Compound	Symmetry	Theory	Remark	Mixing enthalpy with respect to Cm Cs2KRbTe6 and Cm Cs2KRbSe6 [meV atom⁻¹]
ordered CsK0.5Rb0.5Te0.5Se2.5	No. 8	SCAN	doubtful: it includes the strain energy of another functional's geometry	-27.35